First-principles data

compound & symmetry & method & result \\
\hline
SrEuSi4 & I-4m2 & DFT-r2SCAN & density 4.47 g/cm3; energy relative to the most stable decomposition products 11 meV atom⁻¹; cohesive energy E_c 4.26 eV per atom; DOS at E_F 0.33 per eV per atom \\
CsAgCl2 & Cccm & DFT-r2SCAN & density 4.00 g/cm3; energy relative to the most stable decomposition products 41 meV atom⁻¹ \\
CsCd2AlTe4 & P2 & DFT-r2SCAN & density 4.24 g/cm3; cohesive energy E_c 2.66 eV per atom \\
Eu2(OH)F3 & Pmn2_1 & DFT-r2SCAN & density 6.89 g/cm3; energy relative to the most stable decomposition products 52 meV atom⁻¹; cohesive energy E_c 5.04 eV per atom \\
Li2Ta3N5 & C2/m & DFT-r2SCAN & density 10.50 g/cm3; energy relative to the most stable decomposition products 20 meV atom⁻¹; cohesive energy E_c 6.39 eV per atom; DOS at E_F 0.15 per eV per atom \\
Cs2BiIO6 & Fm-3m & r2SCAN+rVV10 & density 7.31 g/cm3; cohesive energy E_c 3.41 eV per atom \\
NaSrAs & P-62m & r2SCAN+rVV10 & density 3.85 g/cm3; energy relative to the most stable decomposition products -78 meV atom⁻¹; cohesive energy E_c 3.12 eV per atom \\
NaAlCrF6 & P-42_1m & r2SCAN+U & density 3.27 g/cm3; energy relative to the most stable decomposition products 48 meV atom⁻¹ \\